{"compound": "a-InZnO (In:Zn = 5:1)", "system": "O atom (neighbours In at 2.06 Å (which has 5 O), In at 2.10 Å (5 O), In at 2.15 Å (6 O)), defect-free, quenched sample 3", "method": "HSE06 ΔSCF on r2SCAN geometries", "remark": "not checked against measurements; a learned potential made the glass", "O 1s XPS binding energy shift vs. the mean over O atoms in the defect-free film [eV]": -0.09}
{"compound": "amorphous HfO2 on an amorphous Al2O3 substrate", "system": "O atom (bonded to 1 H at 0.96 Å and 2 Al at 1.89 to 1.99 Å; bonded to the added H; 2.6 Å into the amorphous Al2O3 from the interface) at interstitial H (charge +1; 1.9 Å into the amorphous Al2O3 from the interface) in a stack", "method": "HSE06 ΔSCF", "remark": "atoms' shifts narrowly missed their lab check; one small model of the interface", "O 1s chemical shift from the average binding energy in the bulk-like region of the amorphous Al2O3 in the absence of the defect [eV]": 2.53}
{"compound": "hydroxylated α-Al2O3(0001), with 15.3 bridging OH per nm²", "system": "O atom (in a molecule with no bond to the surface; bonded to C and Ir; one of 6 alike) of intact adsorbed Ir(acac)3, coverage 0.73 per nm²", "method": "HSE06 ΔSCF on r2SCAN+rVV10 geometries", "remark": "not checked against measurements", "core-level O 1s binding-energy shift (relative to O bonded to C and Ir in gaseous Ir(acac)3) [eV]": -0.43}
{"compound": "clean m-HfO2(001)", "system": "O atom (bonded to O, and to 2 Hf of the surface) of intact adsorbed O3, coverage 0.95 per nm²", "method": "PBEsol ΔSCF on r2SCAN+rVV10 geometries", "remark": "not checked against measurements; the surface is metastable, as it has a lower form; at best metastable, as a reacted form is lower; a bond of the surface opens; less sure, as electrons probably drifted into a level that the hole pulls down", "O 1s binding energy minus that of O bonded to O in gaseous O3 [eV]": -4.29}
{"compound": "hydroxylated h-La2O3(0001) with 10.0 OH nm⁻²", "system": "surface O atom (bonded to 2 La, and to Zr of the adsorbate; 0.2 Å below the adsorbate-free surface's top heavy atom; one of 2 alike) beside the adsorbed product of the step O-H* + O-Zr(NEtMe)3* → (O)2Zr(NEtMe)2* + HNEtMe (earlier: Zr(NEtMe)4 binds at O-H and loses NEtMe as HNEtMe), coverage 0.83 per nm²", "method": "HSE06 ΔSCF on r2SCAN+rVV10 geometries", "remark": "its lab check passed, but had no case like this; one of several forms of this termination; the surface is metastable, as it has a lower form; the substrate's O line converged slowly; the product may have lower forms; a little less sure, as it converged slowly", "O 1s core-level shift with respect to the substrate line [eV]": 0.38}
{"compound": "amorphous In-Ga-Zn-O (In:Ga:Zn = 1:3:2)", "system": "O atom (neighbours Ga at 1.87 Å (which has 4 O), Ga at 1.89 Å (4 O), Zn at 2.10 Å (4 O); 2.52 Å from the defect) at an O vacancy with one H 3.9 Å away (charge -1; as H on metal; the missing O was bonded to 2 Ga and 1 Zn; the metals nearest to the vacant site are Zn at 1.2 Å, Ga at 1.8 Å, Ga at 2.2 Å, Zn at 3.1 Å and Zn at 3.6 Å)", "method": "LAK ΔSCF on r2SCAN geometries", "remark": "not checked against measurements; a learned potential made the glass; metals trap two of the electrons, and in HSE06 such forms are almost never as stable as charge +1; includes a lasting rearrangement of the glass; without the cell's charged background, about 0.2 eV higher per unit of positive charge", "O 1s XPS binding energy shift vs. the mean over O atoms in the defect-free film [eV]": 0.19}
{"compound": "a-InGaO (In:Ga = 3:1)", "system": "O atom (neighbours In at 2.07 Å (which has 6 O), In at 2.10 Å (4 O), In at 2.11 Å (5 O); 2.62 Å from the defect) at an O vacancy holding one H (charge -1; as H on metal; the missing O was bonded to 4 In; nearest metals In at 1.7 Å, In at 2.3 Å, In at 2.4 Å, In at 2.7 Å and In at 3.2 Å)", "method": "HSE06 ΔSCF on r2SCAN geometries", "remark": "not checked against measurements; a learned potential made the glass; it may ionize in a larger cell; metals trap two of the electrons, and in HSE06 such forms are almost never as stable as charge +1; without the cell's charged background, about 0.2 eV higher per unit of positive charge", "O 1s XPS binding energy shift vs. the mean over O atoms in the defect-free film [eV]": -0.78}
{"compound": "a-GaZnO (Ga:Zn = 1:1)", "system": "O atom (neighbours Ga at 1.93 Å (which has 4 O), Zn at 1.94 Å (4 O), Ga at 2.00 Å (3 O), Zn at 2.07 Å (4 O); 1.7 Å from the defect) at an O vacancy (charge 0; the missing O was bonded to 2 Ga and 1 Zn; nearest metals Ga at 1.4 Å, Zn at 1.8 Å, Ga at 2.0 Å, Zn at 3.1 Å and Zn at 3.2 Å)", "method": "LAK ΔSCF on r2SCAN geometries", "remark": "not checked against measurements; a learned potential made the glass", "O 1s XPS binding energy shift vs. the mean over O atoms in the defect-free film [eV]": 0.24}
{"compound": "amorphous Al2O3 on an amorphous SiO2 substrate", "system": "O atom (bonded to 3 Al at 1.75 to 1.82 Å; 3.5 Å from the defect's centre; 3.4 Å into the amorphous Al2O3 from the interface) at an O vacancy with added 2 H (charge +2; 0.4 Å into the amorphous Al2O3 from the interface) in a stack", "method": "HSE06 ΔSCF", "remark": "atoms' shifts narrowly missed their lab check; one small model of the interface; includes a wider rearrangement of the stack", "O 1s chemical shift from the average binding energy in the bulk-like region of the amorphous Al2O3 in the absence of the defect [eV]": 1.93}
{"compound": "amorphous In-Ga-Zn-O (In:Ga:Zn = 1:2:1)", "system": "O atom (of a hydroxyl; neighbours Ga at 1.90 Å (which has 4 O), Ga at 1.95 Å (5 O); H at 0.967 Å; 0.97 Å from the defect) at interstitial H (charge +1; as a hydroxyl; nearest metals Ga at 2.4 Å, Ga at 2.5 Å, Zn at 2.9 Å, In at 3.1 Å and Ga at 3.2 Å)", "method": "r2SCAN ΔSCF", "remark": "a learned potential made the glass; without the cell's charged background, about 0.2 eV higher per unit of positive charge", "O 1s XPS binding energy shift vs. the mean over O atoms in the defect-free film [eV]": 2.20}
{"compound": "HfZrO4", "space_group": "Pc", "system": "Al on Zr's site next to Y on Hf's site, polar orthorhombic phase, Hf and Zr in alternate (001) planes, charge -2, atom: O with 1 Al at 1.86 Å, 1 Zr at 2.09 Å and 1 Y at 2.30 Å, 1.9 Å from the defect", "method": "HSE06 ΔSCF on r2SCAN geometries", "remark": "such values missed their lab check", "O 1s BE shift referenced to the same crystallographic site in the pristine host [eV]": -0.77, "O 1s core-level binding energy shift relative to the average over O sites in the perfect crystal [eV]": -1.00}
{"compound": "amorphous Al2O3 on β-Ga2O3(-201)", "system": "O atom (bonded to 1 H at 0.96 Å and 3 Ga at 2.02 to 2.10 Å; bonded to the added H; 1.4 Å into the β-Ga2O3 from the interface) at an O vacancy with added 2 H (charge +2; 0.6 Å into the amorphous Al2O3 from the interface) in a stack", "method": "r2SCAN ΔSCF on HSE06 geometries", "remark": "atoms' shifts narrowly missed their lab check; one small model of the interface; the glass has partly ordered; atoms move off their sites", "EB shift of O 1s referenced to the mean line in β-Ga2O3 without the defect [eV]": 1.99}
{"compound": "amorphous In-Ga-Zn-O (In:Ga:Zn = 2:2:1)", "system": "O atom (of a hydroxyl; neighbours In at 2.32 Å (which has 6 O), In at 2.34 Å (5 O), In at 2.35 Å (6 O); H at 0.989 Å; 0.99 Å from the defect) at interstitial H (charge +1; as a hydroxyl; nearest metals In at 2.7 Å, Zn at 2.9 Å, In at 3.0 Å, Zn at 3.0 Å and In at 3.0 Å)", "method": "LAK ΔSCF on r2SCAN geometries", "remark": "a learned potential made the glass; includes a lasting rearrangement of the glass; without the cell's charged background, about 0.2 eV higher per unit of positive charge", "O 1s XPS binding energy shift vs. the mean over O atoms in the defect-free film [eV]": 0.42}
{"compound": "amorphous HfO2 on an amorphous SiO2 substrate", "system": "O atom (bonded to 3 Hf at 2.01 to 2.14 Å; 2.9 Å from the defect's centre; 2.4 Å into the amorphous HfO2 from the interface) at an O vacancy with added 2 H (charge 0; 0.6 Å into the amorphous HfO2 from the interface) in a stack", "method": "HSE06 ΔSCF", "remark": "atoms' shifts narrowly missed their lab check; one small model of the interface; includes a wider rearrangement of the stack", "O 1s chemical shift from the average binding energy in the bulk-like region of the amorphous HfO2 in the absence of the defect [eV]": -0.02}
{"compound": "amorphous In-Ga-Zn-O (In:Ga:Zn = 4:1:1)", "system": "O atom (neighbours Ga at 1.88 Å (which has 4 O), Ga at 1.98 Å (4 O), Zn at 2.10 Å (4 O), In at 2.18 Å (5 O); 2.41 Å from the defect) at an O vacancy holding one H (charge +1; as H on metal; the missing O was bonded to 2 In, 1 Ga and 1 Zn; nearest metals Ga at 1.6 Å, Zn at 2.1 Å, In at 2.4 Å, In at 2.5 Å and Ga at 3.2 Å)", "method": "HSE06 ΔSCF on r2SCAN geometries", "remark": "not checked against measurements; a learned potential made the glass; without the cell's charged background, about 0.2 eV higher per unit of positive charge", "O 1s XPS binding energy shift vs. the mean over O atoms in the defect-free film [eV]": 1.23}
{"compound": "amorphous In-Ga-Zn-O (In:Ga:Zn = 3:2:1)", "system": "O atom (neighbours Ga at 1.91 Å (which has 5 O), In at 2.12 Å (6 O), In at 2.22 Å (6 O), In at 2.45 Å (6 O)), defect-free, quenched sample 7", "method": "r2SCAN ΔSCF", "remark": "not checked against measurements; a learned potential made the glass", "O 1s XPS binding energy shift vs. the mean over O atoms in the defect-free film [eV]": -0.17}
{"compound": "am-In2O3", "system": "O atom (neighbours In at 2.11 Å (which has 5 O), In at 2.14 Å (5 O), In at 2.33 Å (6 O), In at 2.39 Å (6 O); 2.53 Å from the defect) at an O vacancy (charge +2; the missing O was bonded to 3 In; nearest metals In at 2.3 Å, In at 2.3 Å, In at 2.6 Å, In at 3.0 Å and In at 3.5 Å)", "method": "r2SCAN ΔSCF", "remark": "not checked against measurements; a learned potential made the glass; includes a lasting rearrangement of the glass; without the cell's charged background, about 0.2 eV higher per unit of positive charge", "O 1s XPS binding energy shift vs. the mean over O atoms in the defect-free film [eV]": 0.18}
{"compound": "amorphous Al2O3 on an amorphous InGaZnO4 substrate", "system": "O atom (bonded to 1 Zn at 1.94 Å, 1 Ga at 1.99 Å and 1 In at 2.10 Å; 2.8 Å from the defect's centre; 6.6 Å into the amorphous InGaZnO4 from the other interface) at an O vacancy with added 2 H (charge +4; 6.3 Å into the amorphous InGaZnO4 from the interface) in a stack", "method": "r2SCAN ΔSCF on HSE06 geometries", "remark": "atoms' shifts narrowly missed their lab check; one small model of the interface; includes a wider rearrangement of the stack; an unsure alignment; the passivant doesn't stay bonded at the defect", "O 1s chemical shift from the average binding energy in the bulk-like region of the amorphous InGaZnO4 in the absence of the defect [eV]": 0.78}
{"compound": "Al2O3/Al0.25Ga0.75N(0001) interface", "system": "added O atom (bonded to 1 Al at 1.81 Å and 2 Ga at 1.93 to 1.94 Å; 1.2 Å into the Al0.25Ga0.75N from the interface at the N face (000-1) of Al0.25Ga0.75N) at an N dangling bond (backed by two Ga and one Al) with O in place of the N (charge 0; 1.2 Å into the Al0.25Ga0.75N from the interface at the N face (000-1) of Al0.25Ga0.75N) in a stack", "method": "r2SCAN ΔSCF on HSE06 geometries", "remark": "atoms' shifts narrowly missed their lab check; one small model of the interface; the glass has partly ordered; includes this model's interface dipole", "O 1s chemical shift from the average binding energy in the bulk-like region of the amorphous Al2O3 in the absence of the defect [eV]": 0.06}
{"compound": "cubic Sc2O3", "space_group": "Ia-3", "system": "Al on Sc's site next to Zr on Sc's site, charge -1, on the Sc site with 6 O at 2.12 Å and the Sc site with 6 O at 2.08 to 2.16 Å, atom: O with 1 Al at 1.99 Å, 2 Sc at 2.12 to 2.18 Å and 1 Zr at 2.22 Å, 2.0 Å from the defect", "method": "r2SCAN ΔSCF", "remark": "such values missed their lab check", "O 1s core-level shift (CLS) referenced to the ideal bulk crystal [eV]": -0.17, "initial-state term of ΔEB(O 1s) (defective minus perfect crystal) [eV]": -0.20, "final-state relaxation contribution to the O 1s BE shift from the perfect-lattice value [eV]": 0.03}
{"compound": "amorphous SiO2 on amorphous InGaZnO4 (model 2)", "system": "O atom (bonded to 3 Si at 1.77 to 1.78 Å; 2.0 Å from the defect's centre; 5.9 Å into the amorphous SiO2 from the interface) at an O vacancy (charge +2; 5.7 Å into the amorphous SiO2 from the interface) in a stack", "method": "r2SCAN ΔSCF on HSE06 geometries", "remark": "atoms' shifts narrowly missed their lab check; one small model of the interface; atoms move off their sites", "O 1s binding energy shift with respect to the same atom without the defect [eV]": 3.58}
{"compound": "amorphous HfO2 on an amorphous InGaZnO4 substrate", "system": "O atom (bonded to 1 Ga at 1.84 Å and 2 In at 2.11 to 2.26 Å; 1.5 Å from the defect's centre; 5.0 Å into the amorphous InGaZnO4 from the interface) at interstitial H (charge +1; 4.0 Å into the amorphous InGaZnO4 from the interface) in a stack", "method": "r2SCAN ΔSCF on HSE06 geometries", "remark": "atoms' shifts narrowly missed their lab check; one small model of the interface", "O 1s binding energy shift with respect to the same atom without the defect [eV]": 0.59}
{"compound": "a-InZnO (In:Zn = 1:2)", "system": "O atom (neighbours Zn at 1.94 Å (which has 3 O), Zn at 2.03 Å (4 O), In at 2.19 Å (6 O), In at 2.28 Å (6 O); 2.77 Å from the defect) at an O vacancy holding one H (charge -1; as H on metal; the missing O was bonded to 4 Zn; nearest metals Zn at 1.8 Å, Zn at 1.8 Å, Zn at 2.0 Å, Zn at 2.1 Å and Zn at 2.9 Å)", "method": "HSE06 ΔSCF on r2SCAN geometries", "remark": "not checked against measurements; a learned potential made the glass; it may ionize in a larger cell; metals trap two of the electrons, and in HSE06 such forms are almost never as stable as charge +1; without the cell's charged background, about 0.2 eV higher per unit of positive charge", "O 1s XPS binding energy shift vs. the mean over O atoms in the defect-free film [eV]": 0.23}
{"compound": "(101) face of alpha-cristobalite SiO2 carrying 4.9 hydroxyls per square nanometre as single silanols", "system": "O atom (in C2CoNO3; bonded to C; one of 2 alike) of the adsorbed product of the step Co(CO)3(NO) → Co(CO)2(NO)* + CO, coverage 0.61 per nm²", "method": "PBEsol ΔSCF on r2SCAN+rVV10 geometries", "remark": "not checked against measurements; the product may have lower forms", "O 1s binding energy shift relative to O bonded to C in gas-phase Co(CO)3(NO) [eV]": -1.04}
{"compound": "a-GaZnO (Ga:Zn = 1:2)", "system": "O atom (neighbours Ga at 1.86 Å (which has 4 O), Ga at 1.89 Å (3 O), Zn at 1.91 Å (3 O); 2.85 Å from the defect) at an O vacancy with one H 3.8 Å away (charge -1; as H on metal; the missing O was bonded to 2 Ga and 1 Zn; the metals nearest to the vacant site are Zn at 1.7 Å, Ga at 1.8 Å, Zn at 2.1 Å, Zn at 2.4 Å and Zn at 2.8 Å)", "method": "LAK ΔSCF on r2SCAN geometries", "remark": "not checked against measurements; a learned potential made the glass; metals trap two of the electrons, and in HSE06 such forms are almost never as stable as charge +1; without the cell's charged background, about 0.2 eV higher per unit of positive charge", "O 1s XPS binding energy shift vs. the mean over O atoms in the defect-free film [eV]": 0.05}
{"compound": "amorphous In-Ga-Zn oxide (In:Ga:Zn = 2:3:1)", "system": "O atom (neighbours Ga at 1.86 Å (which has 4 O), In at 2.13 Å (5 O), In at 2.14 Å (6 O); 3.25 Å from the defect) at an O vacancy (charge +2; the missing O was bonded to 2 In and 1 Ga; nearest metals In at 2.1 Å, In at 2.4 Å, Ga at 2.8 Å, Ga at 3.1 Å and Zn at 3.3 Å)", "method": "r2SCAN ΔSCF", "remark": "not checked against measurements; a learned potential made the glass; includes a lasting rearrangement of the glass; without the cell's charged background, about 0.2 eV higher per unit of positive charge", "O 1s XPS binding energy shift vs. the mean over O atoms in the defect-free film [eV]": -0.45}
{"compound": "beta-Ga2O3", "system": "Ca-on-Ga substitution paired with an O monovacancy (CaGa–VO), charge -1, on the O site with 3 Ga at 1.84 to 1.94 Å and the Ga site with 6 O at 1.94 to 2.07 Å, atom: O with 2 Ga at 1.80 to 1.90 Å and 1 Ca at 2.20 Å, 2.2 Å from the defect", "method": "HSE06 ΔSCF on r2SCAN geometries", "remark": "such values missed their lab check", "O 1s BE shift referenced to the same crystallographic site in the pristine host [eV]": -1.02, "O 1s core-level binding energy shift relative to the average over O sites in the perfect crystal [eV]": -1.25}
{"compound": "a-InGaO (In:Ga = 1:2)", "system": "O atom (neighbours Ga at 2.04 Å (which has 5 O), In at 2.14 Å (5 O), In at 2.26 Å (6 O), In at 2.26 Å (5 O); 2.24 Å from the defect) at an O vacancy (charge +2; the missing O was bonded to 3 In and 1 Ga; nearest metals In at 2.3 Å, In at 2.3 Å, Ga at 2.5 Å, In at 2.9 Å and Ga at 3.6 Å)", "method": "HSE06 ΔSCF on r2SCAN geometries", "remark": "not checked against measurements; a learned potential made the glass; includes a lasting rearrangement of the glass; without the cell's charged background, about 0.2 eV higher per unit of positive charge", "O 1s XPS binding energy shift vs. the mean over O atoms in the defect-free film [eV]": 0.60}
{"compound": "a-InGaO (In:Ga = 1:5)", "system": "O atom (neighbours Ga at 1.82 Å (which has 4 O), Ga at 1.86 Å (5 O), Ga at 2.10 Å (5 O); 2.21 Å from the defect) at an O vacancy (charge +2; the missing O was bonded to 3 Ga; nearest metals Ga at 2.0 Å, Ga at 2.0 Å, Ga at 2.3 Å, Ga at 2.8 Å and Ga at 3.0 Å)", "method": "LAK ΔSCF on r2SCAN geometries", "remark": "not checked against measurements; a learned potential made the glass; without the cell's charged background, about 0.2 eV higher per unit of positive charge", "O 1s XPS binding energy shift vs. the mean over O atoms in the defect-free film [eV]": 0.49}
{"compound": "nitrided SiO2 on the polar faces of 4H-SiC", "system": "O atom (bonded to 2 Si at 1.60 to 1.69 Å with an angle of 115°; 2.3 Å from the defect's centre; 2.8 Å into the amorphous SiO2 from the interface at the Si face (0001) of 4H-SiC) at interstitial H (charge -1; 3.1 Å into the amorphous SiO2 from the interface at the Si face (0001) of 4H-SiC) in a stack", "method": "PBEsol ΔSCF on HSE06 geometries", "remark": "atoms' shifts narrowly missed their lab check; one small model of the interface", "O 1s binding energy shift with respect to the same atom without the defect [eV]": -1.83, "initial-state component of the O 1s CLS vs. the same atom in the defect-free cell [eV]": -1.52, "O 1s ΔBE, final-state part (with defect minus without, same atom) [eV]": -0.31}
{"compound": "Pt(111)/a-Al2O3/Pt(111)", "system": "O atom (bonded to 3 Al at 1.83 to 1.91 Å; 4.1 Å into the amorphous Al2O3 from the electrode's outer plane) in a stack", "method": "r2SCAN ΔSCF", "remark": "atoms' shifts narrowly missed their lab check; one small model of the interface; the shift's zero is unsure by a few tenths of an eV", "ΔBE(O 1s) vs. the mean in amorphous Al2O3 at 3–5.5 Å from the metal [eV]": -0.68}
{"compound": "SiO2 on (111)-oriented Si", "system": "O atom (bonded to 1 H at 0.96 Å and 1 Si at 1.61 Å with an angle of 115°; 3.1 Å from the defect's centre; 4.5 Å into the amorphous SiO2 from the interface) at a Si dangling bond (backed by two O and one Si) with added F (charge 0; 1.6 Å into the amorphous SiO2 from the interface) in a stack", "method": "PBEsol ΔSCF on HSE06 geometries", "remark": "atoms' shifts narrowly missed their lab check; one small model of the interface", "O 1s chemical shift from the average binding energy in the bulk-like region of the amorphous SiO2 in the absence of the defect [eV]": -0.11, "ΔE_init(O 1s) relative to the mean binding energy inside defect-free a-SiO2 [eV]": -0.35, "final-state shift ΔEFS(O 1s) vs. the mean line inside a-SiO2 without the defect [eV]": 0.24}